r²SCAN+rVV10 run on trirutile MgSb2O6(101) covered by fcc Rh(111) finished: shortest distance across = 2.01 Å, interface dipole = -0.596 eV
r²SCAN+rVV10 run on rhombohedral Bi4Se3(0001) covered by hexagonal TaB2(10-11) finished: work of separation = 0.750 J/m², shortest distance across = 2.67 Å, contact potential = 0.0330 eV
r²SCAN+rVV10 run on tetragonal CuInSe2(101) covered by α-W(110) (remark: this method failed a lab check: work of separation) finished: work of separation = 2.50 J/m²
r²SCAN+rVV10 run on rhombohedral Al2O3(0001) covered by cubic CsF(110) finished: work of separation = 1.54 J/m², shortest distance across = 1.73 Å, interface dipole = -1.78 eV
r²SCAN+rVV10 run on rock-salt CdO(100) covered by orthorhombic TlF(100) finished: work of separation = 0.458 J/m², shortest distance across = 3.13 Å, interface dipole = 0.0135 eV
r²SCAN+rVV10 run on baddeleyite-structured HfO2(111) covered by V(110) (remark: this method failed a lab check: a work of adhesion's change between two substrates) finished: work of separation = 2.39 J/m², work of adhesion (at most twice the metal's surface energy) = 2.39 J/m², contact angle = 101 degrees
r²SCAN+rVV10 run on P6/mmm YSi2(10-10) on Fm-3m NdN(100) finished: shortest distance across = 1.76 Å, interface dipole = 1.76 eV
r²SCAN+rVV10 with HSE06 band edges run on cubic C(100) covered by tetragonal SrNb4O6(001) (remark: this method failed a lab check: a barrier's change between two metals on one substrate) finished: electron barrier = 4.26 eV, hole barrier = 1.05 eV
r²SCAN+rVV10 run on defect chalcopyrite ZnIn2Te4(100) covered by cubic HoTe(100) (remark: this method failed a lab check: work of separation) finished: work of separation = 0.738 J/m²
r²SCAN+rVV10 run on hexagonal ZnO(10-10) covered by hexagonal Ti2AlC(0001) finished: shortest distance across = 2.04 Å, interface dipole = 0.218 eV
r²SCAN+rVV10 with HSE06 band edges run on cubic AgBr(100)/cubic PbS(100) heterostructure, coincidence cell 2 finished: valence offset (film less substrate) = -0.745 eV, conduction offset (film less substrate) = 0.755 eV
r²SCAN+rVV10 run on Fddd Sc2Te3(001) on Pm-3m Ca3PN(110) finished: work of separation = 1.15 J/m², shortest distance across = 1.96 Å, interface dipole = 2.76 eV
r²SCAN+rVV10 with HSE06 band edges run on trigonal BaMg2P2(0001)/trigonal AgScSe2(0001) heterostructure, coincidence cell 2 finished: valence offset (film less substrate) = -0.102 eV, conduction offset (film less substrate) = 0.303 eV
r²SCAN+rVV10 run on rhombohedral Al2O3(0001) covered by tetragonal BiOI(001) finished: work of separation = 0.374 J/m², shortest distance across = 2.89 Å, interface dipole = -0.768 eV
r²SCAN+rVV10 run on cubic SrCl2(111) covered by cubic MnS(100), coincidence cell 3 finished: work of separation = 0.274 J/m², shortest distance across = 2.80 Å, interface dipole = 0.251 eV
r²SCAN with hybrid band edges run on GaN covered by amorphous Al0.6Sc0.4O1.5 (remark: a learned potential made the glass; this method failed a lab check: barrier for electrons) finished: electron barrier = 2.15 eV